Relaxed structures from a DFT study of NH2 adsorbed on bare monoclinic WO3(001)

They can include metastable forms and reference structures, such as a clean host or a free molecule. Learned potentials proposed many of the starting structures, and made any amorphous part.

A slab (H2NO96W32, net moment 1 μB), relaxed in r2SCAN+rVV10 with the first 64 atoms held:
131
Lattice="10.4162 0 0 -0.0416 10.4161 0 0 0 33" pbc="T T F"
O 4.424 1.112 5
O 9.318 1.441 5.007
O 9.612 6.32 5
O 4.089 6.649 5.007
W 4.149 1.048 6.661
W 9.277 1.123 6.662
O 8.126 4.812 6.746
O 2.88 4.854 6.699
W 4.048 6.331 6.662
W 9.336 6.256 6.661
O 2.897 10.02 6.746
O 8.067 10.062 6.699
O 2.665 2.281 6.782
O 5.561 5.127 6.781
O 7.852 7.489 6.782
O 0.332 10.335 6.781
O 7.856 2.3 7.171
O 0.109 2.528 7.24
O 5.28 2.561 7.194
O 0.368 5.108 7.168
O 2.628 7.508 7.171
O 5.297 7.737 7.24
O 0.051 7.769 7.194
O 5.555 10.316 7.168
W 1.564 3.659 7.407
W 6.673 3.763 7.408
W 6.751 8.867 7.407
W 1.444 8.971 7.408
O 9.296 0.739 8.964
O 3.805 1.02 8.976
O 4.067 5.947 8.964
O 8.992 6.228 8.976
O 1.916 3.687 9.095
O 6.723 4.072 9.104
O 7.103 8.895 9.095
O 1.494 9.28 9.104
W 4.215 0.994 10.665
W 9.344 1.102 10.664
O 0.459 2.131 10.727
O 5.624 2.179 10.667
O 8.207 2.538 10.728
O 0.05 4.708 10.725
W 9.402 6.202 10.665
W 4.115 6.31 10.664
O 5.646 7.339 10.727
O 0.395 7.387 10.667
O 2.978 7.746 10.728
O 5.237 9.916 10.725
O 3.039 2.491 11.233
O 5.211 4.751 11.222
O 2.626 5.152 11.223
O 8.226 7.699 11.233
O -0.018 9.959 11.222
O 7.813 10.36 11.223
W 1.601 3.622 11.293
W 6.707 3.693 11.293
O 7.883 5.107 11.284
W 6.788 8.83 11.293
W 1.478 8.902 11.293
O 2.654 10.315 11.284
O 4.554 1.029 12.857
O 9.432 1.367 12.868
O 9.741 6.237 12.857
O 4.203 6.575 12.868
O 6.735 3.25 12.976
O 1.197 3.591 12.987
O 1.506 8.46 12.977
O 6.388 8.8 12.988
W 9.461 0.92 14.547
W 4.144 0.989 14.548
W 9.33 6.193 14.547
O 8.252 9.925 14.543
O 2.718 2.135 14.6
O 3.055 4.723 14.552
O 8.318 4.666 14.601
O 5.739 5.082 14.628
W 4.233 6.126 14.562
O 7.907 7.339 14.607
O 3.088 9.883 14.607
O 0.51 10.293 14.61
O 7.963 2.076 15.109
O 5.291 2.492 15.128
O 0.479 5.124 15.121
O 2.739 7.305 15.118
O 0.062 7.696 15.124
O 5.671 10.338 15.114
O 0.125 2.441 15.177
W 6.819 3.507 15.178
W 1.532 3.622 15.171
O 5.326 7.655 15.185
W 1.583 8.721 15.171
W 6.724 8.837 15.171
O 9.451 0.53 16.74
O 3.825 0.929 16.733
O 4.215 5.772 16.735
O 9.003 6.123 16.73
O 1.943 3.578 16.86
O 6.903 3.867 16.878
O 7.167 8.841 16.858
O 1.62 9.122 16.867
W 9.518 0.841 18.436
W 4.192 0.962 18.417
W 9.379 6.158 18.412
W 4.303 6.086 18.456
O 5.719 7.275 18.496
O 3.077 7.572 18.513
O 0.485 2.032 18.647
O 5.656 2.068 18.584
O 0.131 4.689 18.647
O 0.418 7.277 18.561
O 5.339 9.913 18.641
O 8.327 2.302 18.685
O 3.1 2.341 19.05
O 5.388 4.664 18.997
O 2.78 5.021 19.02
O 8.29 7.546 19.044
W 1.616 3.583 19.148
W 1.689 8.692 19.119
W 6.804 8.778 19.121
O 0.143 9.878 19.077
O 2.83 10.189 19.146
O 8 10.221 19.13
W 6.909 3.486 19.163
O 8.058 4.973 19.157
N 4.266 6.56 20.697
O 6.826 3.179 20.822
O 1.358 3.543 20.82
O 1.71 8.284 20.765
O 6.441 8.622 20.776
H 4.928 7.188 21.164
H 3.524 6.279 21.338

A slab (H2NO96W32, net moment 1 μB), relaxed in r2SCAN+rVV10 with the first 64 atoms held:
131
Lattice="10.4162 0 0 -0.0416 10.4161 0 0 0 33" pbc="T T F"
O 4.424 1.112 5
O 9.318 1.441 5.007
O 9.612 6.32 5
O 4.089 6.649 5.007
W 4.149 1.048 6.661
W 9.277 1.123 6.662
O 8.126 4.812 6.746
O 2.88 4.854 6.699
W 4.048 6.331 6.662
W 9.336 6.256 6.661
O 2.897 10.02 6.746
O 8.067 10.062 6.699
O 2.665 2.281 6.782
O 5.561 5.127 6.781
O 7.852 7.489 6.782
O 0.332 10.335 6.781
O 7.856 2.3 7.171
O 0.109 2.528 7.24
O 5.28 2.561 7.194
O 0.368 5.108 7.168
O 2.628 7.508 7.171
O 5.297 7.737 7.24
O 0.051 7.769 7.194
O 5.555 10.316 7.168
W 1.564 3.659 7.407
W 6.673 3.763 7.408
W 6.751 8.867 7.407
W 1.444 8.971 7.408
O 9.296 0.739 8.964
O 3.805 1.02 8.976
O 4.067 5.947 8.964
O 8.992 6.228 8.976
O 1.916 3.687 9.095
O 6.723 4.072 9.104
O 7.103 8.895 9.095
O 1.494 9.28 9.104
W 4.215 0.994 10.665
W 9.344 1.102 10.664
O 0.459 2.131 10.727
O 5.624 2.179 10.667
O 8.207 2.538 10.728
O 0.05 4.708 10.725
W 9.402 6.202 10.665
W 4.115 6.31 10.664
O 5.646 7.339 10.727
O 0.395 7.387 10.667
O 2.978 7.746 10.728
O 5.237 9.916 10.725
O 3.039 2.491 11.233
O 5.211 4.751 11.222
O 2.626 5.152 11.223
O 8.226 7.699 11.233
O -0.018 9.959 11.222
O 7.813 10.36 11.223
W 1.601 3.622 11.293
W 6.707 3.693 11.293
O 7.883 5.107 11.284
W 6.788 8.83 11.293
W 1.478 8.902 11.293
O 2.654 10.315 11.284
O 4.554 1.029 12.857
O 9.432 1.367 12.868
O 9.741 6.237 12.857
O 4.203 6.575 12.868
O 6.738 3.244 12.974
O 1.21 3.582 12.992
O 1.505 8.457 12.976
O 6.385 8.791 12.986
W 9.456 0.915 14.547
W 9.332 6.19 14.548
O 8.252 9.922 14.526
W 4.153 0.979 14.551
O 2.729 2.135 14.642
O 3.055 4.716 14.553
O 8.321 4.664 14.593
O 5.741 5.079 14.611
W 4.232 6.122 14.555
O 7.908 7.337 14.604
O 3.087 9.879 14.594
O 0.51 10.293 14.615
O 7.976 2.081 15.112
O 5.301 2.485 15.121
O 0.487 5.116 15.112
O 2.743 7.3 15.113
O 0.067 7.693 15.119
O 5.677 10.33 15.098
O 0.146 2.434 15.204
W 6.819 3.509 15.17
W 1.54 3.62 15.198
O 5.33 7.642 15.2
W 1.586 8.719 15.164
W 6.73 8.827 15.174
O 9.42 0.502 16.733
O 3.87 0.888 16.728
O 4.212 5.724 16.71
O 9.014 6.123 16.714
O 1.945 3.632 16.908
O 6.884 3.877 16.867
O 7.18 8.853 16.854
O 1.635 9.111 16.861
W 9.422 0.786 18.435
W 4.199 0.92 18.422
W 9.379 6.14 18.402
W 4.357 6.15 18.392
O 0.459 7.249 18.548
O 5.771 7.273 18.488
O 3.144 7.586 18.501
O 5.638 2.083 18.625
O 8.309 2.296 18.634
O 0.155 4.668 18.642
O 5.369 9.912 18.683
O 0.436 1.97 18.78
O 3.085 2.355 19.012
O 5.39 4.712 19.006
O 8.329 7.554 19.048
W 1.515 3.422 19.13
O 8.072 4.968 19.109
W 1.655 8.682 19.096
O 0.143 9.853 19.051
O 2.827 10.19 19.124
W 6.882 3.482 19.154
O 2.756 5.101 19.154
W 6.82 8.75 19.185
O 7.998 10.223 19.202
N 3.324 5.686 20.332
O 1.718 8.245 20.74
O 6.853 3.202 20.82
O 1.416 3.563 20.817
H 2.622 6.298 20.754
O 6.477 8.593 20.83
H 3.609 4.933 20.956
